First-principles data

MACE-MPA-0+D3(BJ) (machine-learned potential) run on SnPbLa2O6 (space group R-3), +1% (0001) biaxial strain finished: cell volume per atom = 16.4 Å^3/atom